| Crystal | Symmetry | Theory | Remark | Energy relative to the P-3m1 ordering with 14% unlike pairs [meV/atom] |
|---|---|---|---|---|
| hexagonal WMoB4 | P63mc, hexagonal | SCAN | doubtful: it includes the strain energy of another functional's geometry | -0.569 |